hydroxylated monoclinic HfO2(-111) surface (2.3 terminal OH/nm², 2.3 bridging OH/nm²), Mo atom (in MoO2; bonded to 2 O, and to 3 O of the surface) of the adsorbed product of the step O-H* + O-MoO2Cl* → (O)2MoO2* + HCl (earlier: MoO2Cl2 binds at O-H and loses Cl as HCl), at a coverage of 0.76/nm² by r2SCAN on r2SCAN+rVV10 geometries (remark: the product may have lower forms) -> initial-state Bader charge of Mo (no core hole) 2.69 e, final-state Bader charge of Mo, including the core-hole charge 2.42 e, increase in the adsorbate's Bader electron population with the core hole (an overestimate of the charge transfer) 0.74
bare Mo(110), surface Mo atom (bonded to 10 Mo, and to Nb and Cl of the adsorbate; 0.1 Å above the adsorbate-free surface's top heavy atom; one of 4 alike) beside reacted NbCl5 (split into Cl2Nb (on Mo) and 3 × Cl (on Mo)), coverage 0.89 per nm² by r2SCAN on r2SCAN+rVV10 geometries (remark: other products may be lower) -> initial-state Bader charge of Mo (no core hole) 0.08 e, final-state Bader charge of Mo, including the core-hole charge -0.37 e, CLS_max − CLS_min for Mo 3d5/2 over like atoms (initial state) 0.31 eV
amorphous Al2O3 between Mo(110) electrodes with 6.2 more O per nm², Mo atom (bonded to 1 O at 2.21 Å, 9 Mo at 2.59 to 3.25 Å and 1 Al at 2.75 Å; bonded to the added Al; in the electrode's outer plane) at Al on Mo's site (1.0 Å outside the electrode's outer plane) in a stack by DFT-r2SCAN (remark: one small model of the interface; the stack has a lower, rebuilt form) -> ground-state atoms-in-molecules (AIM) charge on Mo 0.07 e
orthorhombic Mo2C (Pbcn), ζ-Fe2N-type structure (axis setting a < c < b) by DFT-r2SCAN -> QTAIM atomic charge of Mo surrounded by 3 C 0.78 e, QTAIM atomic charge of C surrounded by 6 Mo -1.56 e